{"formula": "YMnFeSi2", "sg": "I-4m2", "case": "(100) surface, 3.8 Å film", "xc": "DFT (PBEsol)", "mean nearest-neighbour (NN) spacing [Å]": 2.407, "geometric slab thickness excluding atomic radii [Å]": 2.988, "shortest nearest-neighbor distance [Å]": 2.257}
{"formula": "Ca2FeN2", "sg": "C2/m", "case": "(001) surface, 11.2 Å film", "xc": "DFT (PBEsol)", "remark": "not the ground state", "mean nearest-neighbour (NN) spacing [Å]": 1.998, "geometric slab thickness excluding atomic radii [Å]": 9.956, "shortest nearest-neighbor distance [Å]": 1.736}
{"formula": "MgAu₄CuAl₂ (101̄0)", "sg": "No. 166", "case": "5.1 Å slab", "xc": "DFT (r2SCAN)", "mean nearest-neighbour (NN) spacing [Å]": 2.566, "geometric slab thickness excluding atomic radii [Å]": 3.877, "shortest nearest-neighbor distance [Å]": 2.482}
{"formula": "Zr₂PtNi₂ (100)", "sg": "No. 127", "case": "3.4 Å slab", "xc": "DFT (r2SCAN)", "mean nearest-neighbour (NN) spacing [Å]": 2.544, "geometric slab thickness excluding atomic radii [Å]": 2.061, "shortest nearest-neighbor distance [Å]": 2.496}
{"formula": "IrCo₂NiGa₄ (112̄0)", "sg": "No. 166", "case": "6.2 Å slab", "xc": "DFT (r2SCAN)", "mean nearest-neighbour (NN) spacing [Å]": 2.474, "geometric slab thickness excluding atomic radii [Å]": 4.394, "shortest nearest-neighbor distance [Å]": 2.430}
{"formula": "NaIBr3", "sg": "P-1", "case": "(001) surface, 16.1 Å film", "xc": "DFT (PBEsol)", "mean nearest-neighbour (NN) spacing [Å]": 2.684, "geometric slab thickness excluding atomic radii [Å]": 15.79, "shortest nearest-neighbor distance [Å]": 2.481}
{"formula": "Ti₂MoAu (110)", "sg": "No. 123", "case": "4.5 Å slab", "xc": "DFT (r2SCAN)", "mean nearest-neighbour (NN) spacing [Å]": 2.558, "geometric slab thickness excluding atomic radii [Å]": 2.134, "shortest nearest-neighbor distance [Å]": 2.500}
{"formula": "SrAu₂ZnSn (100)", "sg": "No. 119", "case": "11.0 Å slab", "xc": "DFT (r2SCAN)", "mean nearest-neighbour (NN) spacing [Å]": 2.798, "geometric slab thickness excluding atomic radii [Å]": 9.577, "shortest nearest-neighbor distance [Å]": 2.589}
{"formula": "PtAg (0001)", "sg": "No. 164", "case": "9.5 Å slab", "xc": "DFT (r2SCAN)", "mean nearest-neighbour (NN) spacing [Å]": 2.784, "geometric slab thickness excluding atomic radii [Å]": 7.118, "shortest nearest-neighbor distance [Å]": 2.784}
{"formula": "TiRh₃ (0001)", "sg": "No. 194", "case": "10.8 Å slab", "xc": "DFT (r2SCAN)", "mean nearest-neighbour (NN) spacing [Å]": 2.575, "geometric slab thickness excluding atomic radii [Å]": 8.636, "shortest nearest-neighbor distance [Å]": 2.525}
{"formula": "Sc4NS", "sg": "C2/m", "case": "(010) surface, 8.4 Å film", "xc": "DFT (r2SCAN)", "mean nearest-neighbour (NN) spacing [Å]": 2.218, "geometric slab thickness excluding atomic radii [Å]": 7.296, "shortest nearest-neighbor distance [Å]": 1.980}
{"formula": "YNbN2", "sg": "P63/mmc", "case": "(11-20) surface, 7.9 Å film", "xc": "DFT (r2SCAN)", "mean nearest-neighbour (NN) spacing [Å]": 2.151, "geometric slab thickness excluding atomic radii [Å]": 6.788, "shortest nearest-neighbor distance [Å]": 1.960}
{"formula": "MgScHf", "case": "slab model of the (100) surface, approx. thickness 8 Å, Ag instead of the outermost Mg", "xc": "DFT (PBEsol)", "mean nearest-neighbour (NN) spacing [Å]": 2.896, "z_max − z_min of the atomic positions [Å]": 6.331, "minimum distance d_min from a substitution site to any atom in the rest of the slab [Å]": 2.798}
{"formula": "HfTi7N4", "sg": "Imm2", "case": "(010) surface, 6.9 Å film", "xc": "DFT (r2SCAN)", "mean nearest-neighbour (NN) spacing [Å]": 2.037, "geometric slab thickness excluding atomic radii [Å]": 6.025, "shortest nearest-neighbor distance [Å]": 1.974}
{"formula": "ordered Mg₀.₇₅Zn₀.₂₅O (100)", "sg": "No. 129", "case": "7.5 Å slab", "xc": "hybrid DFT (HSE06)", "mean nearest-neighbour (NN) spacing [Å]": 2.035, "geometric slab thickness excluding atomic radii [Å]": 5.947, "shortest nearest-neighbor distance [Å]": 1.985}
{"formula": "BaPt₂As (110)", "sg": "No. 122", "case": "7.3 Å slab", "xc": "DFT (r2SCAN)", "mean nearest-neighbour (NN) spacing [Å]": 2.585, "geometric slab thickness excluding atomic radii [Å]": 6.940, "shortest nearest-neighbor distance [Å]": 2.339}
{"formula": "Mg₄La₂IrRh (010)", "sg": "No. 38", "case": "6.2 Å slab", "xc": "DFT (r2SCAN)", "mean nearest-neighbour (NN) spacing [Å]": 2.650, "geometric slab thickness excluding atomic radii [Å]": 4.387, "shortest nearest-neighbor distance [Å]": 2.357}
{"formula": "In₂S (101̄0)", "sg": "No. 157", "case": "17.1 Å slab", "xc": "DFT (r2SCAN)", "mean nearest-neighbour (NN) spacing [Å]": 2.663, "geometric slab thickness excluding atomic radii [Å]": 15.58, "shortest nearest-neighbor distance [Å]": 2.549}
{"formula": "Ta₅Co (010)", "sg": "No. 65", "case": "19.9 Å slab", "xc": "DFT (r2SCAN)", "mean nearest-neighbour (NN) spacing [Å]": 2.676, "geometric slab thickness excluding atomic radii [Å]": 17.76, "shortest nearest-neighbor distance [Å]": 2.516}
{"formula": "Ti₅Si (101̄0)", "sg": "No. 155", "case": "7.2 Å slab", "xc": "DFT (r2SCAN)", "mean nearest-neighbour (NN) spacing [Å]": 2.651, "geometric slab thickness excluding atomic radii [Å]": 6.164, "shortest nearest-neighbor distance [Å]": 2.564}
{"formula": "AuAlS₂ (001)", "sg": "No. 15", "case": "11.7 Å slab", "xc": "hybrid DFT (HSE06)", "mean nearest-neighbour (NN) spacing [Å]": 2.307, "geometric slab thickness excluding atomic radii [Å]": 10.39, "shortest nearest-neighbor distance [Å]": 2.271}
{"formula": "RhPdZnAl (110)", "sg": "No. 99", "case": "10.7 Å slab", "xc": "DFT (r2SCAN)", "mean nearest-neighbour (NN) spacing [Å]": 2.541, "geometric slab thickness excluding atomic radii [Å]": 8.716, "shortest nearest-neighbor distance [Å]": 2.453}
{"formula": "MgNi₄P₂ (112̄0)", "sg": "No. 166", "case": "5.6 Å slab", "xc": "DFT (r2SCAN)", "mean nearest-neighbour (NN) spacing [Å]": 2.223, "geometric slab thickness excluding atomic radii [Å]": 4.029, "shortest nearest-neighbor distance [Å]": 2.127}
{"formula": "Pd₂CuAl₃ (112̄0)", "sg": "No. 164", "case": "6.4 Å slab", "xc": "DFT (r2SCAN)", "mean nearest-neighbour (NN) spacing [Å]": 2.561, "geometric slab thickness excluding atomic radii [Å]": 4.393, "shortest nearest-neighbor distance [Å]": 2.516}
{"formula": "Ta₇Rh₆ (101̄1)", "sg": "No. 166", "case": "4.4 Å slab", "xc": "DFT (r2SCAN)", "mean nearest-neighbour (NN) spacing [Å]": 2.552, "geometric slab thickness excluding atomic radii [Å]": 3.632, "shortest nearest-neighbor distance [Å]": 2.511}
{"formula": "CoPt₃Ni₂ (100)", "sg": "No. 12", "case": "6.5 Å slab", "xc": "DFT (r2SCAN)", "mean nearest-neighbour (NN) spacing [Å]": 2.602, "geometric slab thickness excluding atomic radii [Å]": 4.310, "shortest nearest-neighbor distance [Å]": 2.592}
{"formula": "Pd₈CuGe₂ (001)", "sg": "No. 71", "case": "5.7 Å slab", "xc": "DFT (r2SCAN)", "mean nearest-neighbour (NN) spacing [Å]": 2.550, "geometric slab thickness excluding atomic radii [Å]": 3.952, "shortest nearest-neighbor distance [Å]": 2.475}
{"formula": "h-BN", "case": "freestanding sheet, 3L", "xc": "r2SCAN+rVV10", "mean nearest-neighbour (NN) spacing [Å]": 1.445, "z_max − z_min of the atomic positions [Å]": 6.565, "average spacing between adjacent layers [Å]": 3.281}
{"formula": "Mg2TaN3", "sg": "Cmc21", "case": "(100) surface, 10.1 Å film", "xc": "hybrid DFT (HSE06)", "mean nearest-neighbour (NN) spacing [Å]": 1.952, "geometric slab thickness excluding atomic radii [Å]": 8.165, "shortest nearest-neighbor distance [Å]": 1.878}
{"formula": "ScNi₂Sb (101̄0)", "sg": "No. 194", "case": "10.9 Å slab", "xc": "DFT (r2SCAN)", "mean nearest-neighbour (NN) spacing [Å]": 2.497, "geometric slab thickness excluding atomic radii [Å]": 9.215, "shortest nearest-neighbor distance [Å]": 2.346}
{"formula": "BaMgAuAg", "sg": "R3m", "case": "(11-20) surface, 7.1 Å film", "xc": "DFT (r2SCAN)", "mean nearest-neighbour (NN) spacing [Å]": 2.890, "geometric slab thickness excluding atomic radii [Å]": 4.878, "shortest nearest-neighbor distance [Å]": 2.661}
{"formula": "Rb₂Te₅ (110)", "sg": "No. 12", "case": "6.7 Å slab", "xc": "hybrid DFT (HSE06)", "mean nearest-neighbour (NN) spacing [Å]": 3.043, "geometric slab thickness excluding atomic radii [Å]": 4.524, "shortest nearest-neighbor distance [Å]": 2.742}